{"compound": "the gas-phase dissociation CFClBrI → CClBrI + F", "method": "r²SCAN-D4//ωB97X-D3(BJ)", "remark": "not checked against measurements", "bond dissociation energy at 0 K [eV]": 4.26}
{"compound": "OH-terminated amorphous SiO2 (4.1 OH nm⁻²)", "system": "Hf atom (in C8H20HfO4; bonded to 4 O, and to O of the surface) of reacted Hf(OEt)4 (split into C6H15HfO3 (on O) and C2H5O (on Si)), coverage = 0.34/nm2", "method": "HSE06 ΔSCF on r²SCAN+rVV10 geometries", "remark": "its lab check passed, but had no case like this; one small patch, and a learned potential made the glass; the surface is metastable, as it has a lower form; its calibration, in a metal, may not carry over; other products may be lower; less sure for a transition metal in a compound", "hafnium 4f7/2 ionisation energy referred to the adsorbate-free surface's vacuum level after calibration against a single measured line [eV]": 21.27}